When PuAg3Cl6 (space group R-3, no. 148) is calculated with r2SCAN+rVV10, the electron effective mass m* is 30.00 mₑ. When Ga2ZnCoBa (space group P4/mmm, no. 123) is calculated with DFT-r2SCAN, the C11 is 181 GPa, the C12 is 13.8 GPa, the C13 is 14.7 GPa, the C33 is 160 GPa, the C44 is 29.1 GPa and the C66 is 29.1 GPa. We ran DFT-r2SCAN on Y5SiS4 (space group I4/m) and found that its bulk modulus is 90 GPa. We ran r2SCAN+U on WFe2O6 (space group Pnnm, no. 58) and found that its m*_DOS (electrons) is 2.9 mₑ, its effective conduction band density of states (300 K) is 1.3e+20 cm⁻³, its E(next same-spin CB) − E(lowest CB) is 0.13 eV, its hole eff. mass is 1.3 mₑ, its effective hole mass for density of states calculations is 1.3 mₑ and its hole effective density of states (Nv) at 300 K is 3.7e+19 cm⁻³. We ran r2SCAN + SOC on Rb2MoOF5 (space group I4mm) and found that its magnetic polarization J (spin only) is 0.07 T. We ran r2SCAN+U+rVV10 on Al2NiBr8 (space group C2/c, no. 15) and found that its Weiss constant θ is -1.3 K. We ran DFT-r2SCAN on FrAsTeO6 (space group P312, no. 149) and found that its minimum arsenic–oxygen bond distance d_min is 1.85 Å, its minimum tellurium–oxygen bond distance d_min is 1.94 Å and its minimum francium–oxygen bond distance d_min is 3.13 Å. When HfI3 (space group P6_3/mcm, no. 193) is calculated with r2SCAN+rVV10, the ratio of absorption cross-section to particle volume for a small sphere suspended in water at wavelengths of 400 to 700 nm is 1.3 μm²/μm³ and the ratio of absorption cross-section to particle volume for a small sphere suspended in water at wavelengths of 700 to 1350 nm is 11 μm²/μm³. We ran r2SCAN+rVV10 on Ba4Se3S (space group Pmmm) and found that its valence-band separation Ev1 − Ev2 is 0.00 eV. We ran DFT-r2SCAN on ZnPt2Pd4 (space group C2/m, no. 12) and found that its calculated Eg (with SOC) is 0.00 eV. We ran DFT-r2SCAN on InPdEr (space group P-62m, no. 189) and found that its average volume per atom is 21.2 Å³/atom. When SnRh3Na3O8 (space group R-3m, no. 166) is calculated with r2SCAN shifted to the HSE06 gap, the refractive index extrapolated to infinite wavelength is 2.15, the ε_inf is 4.64, the RI at 589 nm is 2.24, the birefringence Δn at long wavelengths is 0.283, the 589 nm birefringence is 0.329 and the Abbe number (νd) is 17. We ran DFT-r2SCAN on NH4Ge3O8B (space group P-1, no. 2) and found that its C24 is 19.1 GPa, its C25 is -7.4 GPa, its C26 is -11.5 GPa, its C34 is 0.6 GPa, its C35 is -21.4 GPa and its C36 is -2.3 GPa. We ran r2SCAN+rVV10 on Bi2PtKCs (space group Pmma, no. 51) and found that its mh* (∥ b) is 0.083 mₑ, its m*h,∥c is 1.3 mₑ and its hole effective mass along the a axis is 1.9 mₑ. We ran DFT-r2SCAN on Au4Ca3Ba2 (space group P2_1/c, no. 14) and found that its density of states at the Fermi level is 0.54 per eV per atom. We ran r2SCAN+rVV10 on C3H8BrNPd (space group P21/c) and found that its C 2p orbital occupancy per atom is 3.0, its C 2p-band center vs. VBM (occupied states) is -4.47 eV, its Br 4p orbital occupancy per atom is 5.6 and its Br 4p-band center vs. VBM (occupied states) is -1.36 eV.